Simulation summary

## In in place of one Si atom in the top plane of the Si-terminated TaSi2(10-12) surface
r2SCAN+rVV10 on rescaled rev-vdW-DF2 geometries results
remark: the same calculation in rev-vdW-DF2 missed its lab check on pure metals
substitution energy (In taken from gaseous InH3 minus 3/2 H2, Si returned to solid Si): -1.51 eV
segregation energy (from the like site 4.2 Å deep, negative if this site is favored): -1.44 eV

## clean Mo(110), reaction Ru(tmm)(CO)3 → C7H5O3Ru* + H* (by C-H scission; Ru(tmm)(CO)3 = tricarbonyl(trimethylenemethane)ruthenium) at a full inhibitor layer of acetic acid (bound by AcOH → C2H3O* + O* + ½ H2; 3.9 per nm²), less one molecule per cell,, 1.54 nm² cell, gas at 10 Pa
transition-state theory on optB88-vdW//r2SCAN+rVV10 results
remark: not checked against measurements; with estimated vibrations
Arrhenius activation energy of the reaction from the adsorbed state (250 °C): 0.98 eV
log10 of the rate constant of the reaction from the adsorbed state in s⁻¹ (250 °C): 3.7
log10 of the reaction probability per collision (250 °C): -9.3

## In2O3 (Ia-3) with Tl on 3.12% of the In sites (9.5×10²⁰ cm⁻³), periodic array of neutral dopants, site beside 6 O, at the undoped r2SCAN lattice, site symmetry 2, no spin-orbit coupling
LAK on r2SCAN geometries results
remark: not checked against measurements; another form is close in energy, and other methods may prefer it
shift on doping of the lowest level into which the valence band edge splits: -0.002 eV
spectral weight of the lowest level into which the valence band edge splits: 73 %
shift on doping of the second-lowest level into which the valence band edge splits: 0.063 eV
spectral weight of the second-lowest level into which the valence band edge splits: 22 %

## loss of one H atom from adsorbed CH3CHCH to the surface, forming CH3CCH* and H*, on Al-terminated CuAl2(001) (θ phase)
harmonic transition-state theory on RPBE//rev-vdW-DF2 results
log10 of the forward rate constant in s⁻¹ (200 °C): 3.4
log10 of the forward rate constant in s⁻¹ (300 °C): 5.1
log10 of the forward rate constant in s⁻¹ (400 °C): 6.4
log10 of the backward rate constant in s⁻¹ (300 °C, per site at unit coverages): 8.2

## aqueous conversion of [Zn(C6H5O7)(OH)(H2O)]²⁻ (distorted trigonal bipyramidal, singlet, ligand bound by 1 alcohol OH and 2 carboxyl O, protonated at coordinated alcohol O) to [Zn(C6H5O7)(OH)]²⁻ (tetrahedral, singlet, ligand bound by 1 alcohol OH and 2 carboxyl O, protonated at coordinated alcohol O), balanced by liquid water; ligand, in any protonation state: citrate
r2SCAN-D4/SMD//B3LYP-D4 with no outer waters results
remark: not checked against measurements
standard Gibbs energy change at 25 °C: 0.3 kJ/mol

## beta-silicon nitride (P6_3/m), carbon-on-nitrogen substitution adjacent to interstitial oxygen, charge +2, spin 1/2, on the N site with 3 Si at a mean 1.73 Å, about C1 symmetry, nucleus: Si with 4 N at 1.70 to 1.92 Å, 2.75 Å from the atom with the most spin
r2SCAN on HSE06 geometries results
net spin on the atom (in its Voronoi cell): 0.024 electrons

## bare Si(100) p(2×2) surface with tilted dimers, Hf atom (in Cl2Hf; bonded to 2 Cl, and to 3 Si of the surface) of reacted HfCl4 (split into Cl2Hf (on Si) and 2 × Cl (on Si)), coverage 0.85 per nm²
HSE06 ΔSCF on r2SCAN+rVV10 geometries results
remark: not checked against measurements; other products may be lower; less sure, as electrons probably drifted into a level that the hole pulls down; less sure for a transition metal in a compound
core-level Hf 4f7/2 binding-energy shift (relative to Hf bonded to 4 Cl in gaseous HfCl4): -3.28 eV

## zinc-blende GaAs (F-43m), Cl on As's site, neutral, Cl relaxed off the site
r2SCAN + T-matrix and Boltzmann transport results
remark: this method missed its lab check; rough, as an atom is too loosely held to be harmonic
lattice thermal conductivity at 300 K (1e17 defects/cm³): 42.3 W/(m K)
lattice thermal conductivity at 300 K (1e18 defects/cm³): 40.3 W/(m K)
lattice thermal conductivity at 300 K (1e19 defects/cm³): 30.4 W/(m K)
lattice thermal conductivity at 300 K (1e20 defects/cm³): 13.2 W/(m K)
lattice thermal conductivity at 300 K (1e21 defects/cm³): 4.06 W/(m K)

## RuCp2 adsorbed on dried amorphous SiO2, with strained, exposed Si and 1.4 free OH per nm², coverage 0.69 per nm², intact
r2SCAN+rVV10 results
remark: this method missed its lab check; one small patch, and a learned potential made the glass; the surface is metastable, as it has a lower form
adsorption energy (negative if bound): -0.81 eV

## gas-phase reaction GeCl3(NHEt) → GeCl3(NH2) + C2H4
r2SCAN-D4//PBE0-D3(BJ) results
remark: not checked against measurements
reaction enthalpy at 298 K: 75.5 kJ/mol

## gaseous Rh(PF3)2
ωB97X-D3(BJ) results
dipole moment: 3.05 D

## dissociative ionization of gaseous HfCl(NH2) into Hf(NH2) + Cl⁺ + 2 e⁻ by electron impact
CCSD(T)//ωB97X-D3(BJ) results
remark: not checked against measurements; the spin-orbit correction may lower a closed shell slightly too much
thermochemical threshold energy at 0 K: 18.13 eV

## pseudomorphic Pt on single-layer WSe2
r2SCAN+rVV10 results
remark: this method missed its lab check on wetting
energy per atom to add monolayer 1 from the unstrained bulk metal (negative if it wets): 2.55 eV
energy per atom to add monolayer 2 from the unstrained bulk metal: 0.36 eV
energy per atom to add monolayer 3 from the unstrained bulk metal: 0.12 eV
change in surface energy from the first monolayer, against the bulk metal: 4.33 J/m²
binding energy per atom of the first monolayer against free atoms (positive if bound): 3.56 eV

## hydrogen-free a-SiOC containing 9 at.% carbon (Si42C10O64 cell), reaction Si-O + HCl → Si-Cl + H-O of one molecule with one Si-O bond, mean over 3 typical bonds
r2SCAN+rVV10 results
remark: barely checked against measurements; the glass is a bond-switching model; probably about 0.2 eV too low, to judge by coupled cluster on molecules; at some sites the attacked bond doesn't fully break
transition-state energy (relative to the free gas and the empty glass): 1.66 eV
activation barrier (from the molecule's lowest state beside the bond): 1.68 eV

## Cl-terminated Si0.5Ge0.5(100)-(2×1) (one Cl per dimer atom), reaction SiH2Cl2 → SiH2Cl* + Cl* (opening one of the surface's Si-Ge bonds), 1.22 nm² cell
r2SCAN+rVV10 results
remark: not checked against measurements; one random arrangement of the alloy
reaction energy (from the separated reactants to the adsorbed products): 1.27 eV

## InGaZnO4 (amorphous, low density, 4.75 g/cm³), Ga atom (bonded to 4 O; to 5 O without the defect; 2.58 Å from the defect) at interstitial H (charge +1; as a hydroxyl; nearest metals Ga at 2.3 Å, Ga at 2.6 Å, In at 2.7 Å, Ga at 2.9 Å and Ga at 3.1 Å)
HSE06 on r2SCAN geometries results
remark: such values missed their lab check; a learned potential made the glass; includes a lasting rearrangement of the glass
quadrupole coupling C_Q of ⁷¹Ga: -36.2 MHz

## Cu at the coincidence interface of Al(111) with Al2-terminated α-Al2O3(0001), one solute atom per 0.83 nm², matched at 3:1 surface cells, rotated by 30°, Al2O3 strained by 2.8% and 2.8%
r2SCAN results
remark: not checked against measurements; an idealized interface, with no sites tried inside the Al2O3; the interface's composition is only metastable; the fracture surfaces are metastable; the conductor would break within itself first
free-surface segregation energy from a substitutional site in bulk Al (negative if bound) (solute on the Al fracture surface): 0.02 eV

## MeSH adsorbed on bare Ru(0001), coverage 0.99 per nm², reacted: split into CH3S (on Ru) and H (on Ru), 1 S-H bond opened
rev-vdW-DF2 results
remark: the same calculation in r2SCAN+rVV10 missed its lab check; other products may be lower
reactive adsorption energy from the gas (negative if exothermic): -2.94 eV

## precomplex for the vapor-phase conversion of WCl5 and SiF(OH)(OSiH3)2 into W(OSiF(OSiH3)2)Cl4 and HCl, doublet; second reactant: a molecular model of a silanol beside a fluoride; surface modeled: silica
r2SCAN-D4//ωB97X-D3(BJ) results
remark: not checked against measurements; strong spin-orbit coupling is left out
enthalpy at 298 K relative to the separated reactants: -72.2 kJ/mol

## gaseous RuH(PF3)4, name: hydridotetrakis(trifluorophosphine)ruthenium
ωB97M-V//ωB97X-D3(BJ) results
Ru 4d share of the extra electron's orbital in the relaxed anion: 47 %
P 3p share of the extra electron's orbital in the relaxed anion: 24 %
P 3s share of the extra electron's orbital in the relaxed anion: 12 %
F 2p share of the extra electron's orbital in the relaxed anion: 10 %
share of the extra electron's orbital in the relaxed anion that lies outside the free atoms' occupied shells: 6 %
root-mean-square radius of the extra electron's orbital in the relaxed anion: 1.8 Å

## amorphous-phase AlN, reaction Al-N + HBr → Al-Br + H-N of one molecule with one Al-N bond, at one 1.9 Å bond picked as typical, with the attacked Al bonded to 4 N, and the leaving N to 4 Al at angles of 112°, 116° and 121° to the bond
r2SCAN+rVV10 results
remark: this method missed its lab check on reaction energies; a learned potential made the glass; other bonds change too; the search is unsure in glasses with a metal; the molecule falls apart with no barrier; the attacked bond doesn't fully break
reaction energy (from the free gas and the empty glass, negative if favourable): 3.63 eV

## gas-phase dissociative electron attachment e⁻ + SiHEt → SiH + C2H5⁻
ωB97M-V//ωB97X-D3(BJ) results
remark: not checked against measurements
thermochemical threshold energy at 0 K: 3.25 eV

## the gas-phase dissociative electron attachment e⁻ + PCl2(OtBu) → PCl2⁻ + OtBu
ωB97M-V//ωB97X-D3(BJ) results
remark: not checked against measurements
thermochemical threshold energy at 0 K: 2.10 eV

## polar o-phase (Pca21) Hf0.5Zr0.5O2 (100) film with 6 layers of metal ions and vacuum on both sides, polar axis c, Hf and Zr in alternate planes, with 4 H2O taken up on each face per 26 Å² cell
r2SCAN+rVV10 results
remark: not checked against measurements
spacing between cation layers 1 and 2 (counted from the polarization's positive face): 2.625 Å
spacing between cation layers 2 and 3 (counted from the polarization's positive face): 2.622 Å
spacing between cation layers 3 and 4 (counted from the polarization's positive face): 2.623 Å
spacing between cation layers 4 and 5 (counted from the polarization's positive face): 2.622 Å
spacing between cation layers 5 and 6 (counted from the polarization's positive face): 2.627 Å